Simulation summary

rev-vdW-DF2 predicts that TiRe<sub>2</sub>S<sub>4</sub>Se<sub>2</sub> (P3m1) (4 GPa) has a V/N of 18.4 A^3/atom. EAM (force field) predicts that Ta<sub>2</sub>Co (I4/mcm) (+1.6% [001] uniaxial strain) has a ΔE vs. the undeformed cell of 1.426 meV atom⁻¹ and a σ (uniaxial, tension positive) of 1.815 GPa. DFT (LDA) predicts that ZrWCoSi<sub>2</sub> (I-4m2) (+3% (001) biaxial strain) has a density of states within about 0.2 eV of the Fermi energy of 1.051 states/eV per atom, a degree of spin polarisation around E<sub>F</sub> of -26.13 % and a maximum spin magnetic moment on a single atom of 0.478 μ_B. r2SCAN+rVV10 gives Ni<sub>2</sub>SbAsO<sub>8</sub> (Imm2) a net magnetic moment μ of 0.17 μB per atom. mBJ predicts that Sr<sub>2</sub>GaNbO<sub>6</sub> (I4/m) (remark: doubtful) has a m<sub>e</sub>* of 1.83 mₑ. DFT-HSE06 predicts that Zn<sub>3</sub>Cd<sub>2</sub>S<sub>2</sub>Te<sub>3</sub> (Cm) has a calculated bandgap of 1.48 eV. PET-OMAD-S (machine-learned potential) gives Pb<sub>3</sub>Zn<sub>3</sub>SeTe<sub>5</sub> (P2/m) (remark: without LO-TO splitting) a top zone-centre optical mode of 154 cm^-1. DFT (LDA) gives In<sub>2</sub>AlP<sub>2</sub>Sb (P-3m1) a calculated bandgap of 0.00 eV. DFT-HSE06 gives Ir<sub>2</sub>CoPt (P4mm) (parallel magnetic moments) a net magnetic moment μ of 0.43 μB per atom. PBEsol+DMFT predicts that CrCo<sub>3</sub> (Pm-3m) has a calculated bandgap of 0.00 eV. r2SCAN+SOC gives CaAu<sub>2</sub>Sn<sub>7</sub> (I4/mmm) (+2.25% axial strain along [001] at fixed cross-section) a density of states within about 0.2 eV of the Fermi energy of 0.414 states/eV per atom. DFT-HSE06 predicts that Pb<sub>2</sub>Cd<sub>6</sub>Se<sub>7</sub>S (Cm) has a V/N of 24.7 A^3/atom. PBEsol+D3(BJ) predicts that C<sub>4</sub>F<sub>6</sub> (R-3m) (+3% (0001) biaxial strain) has a lowest zone-center optical phonon frequency (negative if imaginary) of -58.28 cm^-1. DFT-HSE06 gives ZnN<sub>6</sub> (C2) (remark: doubtful) a m<sub>e</sub>* of 1.54 mₑ. DFT-HSE06 predicts that Au<sub>3</sub>Li<sub>7</sub> (C2/m) has a V/N of 15.5 A^3/atom. PBEsol+SOC predicts that PtNi<sub>3</sub>Se<sub>6</sub> (R3) has a density of states within about 0.2 eV of the Fermi energy of 0.567 states/eV per atom. TM predicts that Ba<sub>3</sub>MnBi<sub>2</sub>O<sub>9</sub> (P-3m1) has a ΔH<sub>f</sub> of -2.12 eV/atom. LAK gives Mg<sub>5</sub>HgS<sub>4</sub>Se<sub>2</sub> (P3m1) an onset of the high-absorption region (α ≥ 10/μm) of 3.834 eV, a reflectance at 589 nm of 15.62 %, a refractive index at 589 nm of 2.278, an Im(ñ) at 589 nm of 0.232, a refractive index at 193 nm of 2.924 and an Im(ñ) at 193 nm of 1.266. DFT-PBEsol predicts that Y<sub>5</sub>ScSb<sub>6</sub> (C2/m) has a ΔH<sub>f</sub> of -1.15 eV/atom. DFT-PBEsol predicts that Nb<sub>3</sub>CAs (Cmcm) has a θ<sub>D</sub>^el of 430.6 K. TM predicts that MgCd<sub>6</sub>Se<sub>5</sub>Te<sub>2</sub> (R3m) has a calculated bandgap of 0.32 eV. optB88-vdW gives ordered Ga<sub>0.5</sub>Al<sub>0.5</sub>P (R3m) a m<sub>e</sub>* of 0.35 mₑ. PET-OMat-S (machine-learned potential) predicts that ZrTi<sub>3</sub>C<sub>2</sub>Se<sub>2</sub> (P3m1) has a bulk elastic modulus of 153 GPa. DFT-r2SCAN gives VS2 (Pa-3) (spins up-up-down-down) a net magnetic moment μ of 0.00 μB per atom.